Calculated properties

TASK run on missing As atom near the interface of a HfO2 film on GaAs(110), d = 7.1 Å from interface 1 on the GaAs side, upper GaAs (110) face contacting HfO2, 4×Ga coordination (remark: one site in one model; a metastable level in HSE06; the same calculation in HSE06 missed its lab check) finished: ε(+1/0) − E_VBM, GaAs = 0.60 eV, ε(0/-1) − E_VBM, GaAs = 0.56 eV